Computed values

r2SCAN on HSE06 geometries predicts that the (In_{Si} + Crᵢ) complex in Si (charge 0, spin 5/2, about C3v symmetry, nucleus: Cr with 9 Si at 2.50 to 2.81 Å and 1 In at 2.64 Å, part of the defect and with the most spin) has a net spin on the atom (in its Voronoi cell) of 3.777 electrons.

HSE06 gives the (N_{O} + Sc_{Hf}) complex in ferroelectric orthorhombic HfO₂ (charge +3, spin 1/2, on the O site with 3 Hf at a mean 2.10 Å, about C1 symmetry, nucleus: Sc with 6 O at 1.96 to 2.27 Å and 1 N at 2.29 Å, part of the defect, 2.29 Å from the atom with the most spin) (remark: the electron may be partly the host's own) a net spin on the atom (in its Voronoi cell) of 0.013 electrons, a net s spin on the atom (in its PAW sphere) of -0.001 electrons and a net d spin on the atom (in its PAW sphere) of 0.009 electrons.

r2SCAN on HSE06 geometries gives the point defect Ga_{Si} in 3C-SiC [F4̄3m] (3C polytype, charge 0, spin 1/2, about C3v symmetry, nucleus: C with 4 Si at 1.88 to 1.89 Å, 6.31 Å from the atom with the most spin, mean of 3 alike) a net spin on the atom (in its Voronoi cell) of 0.016 electrons.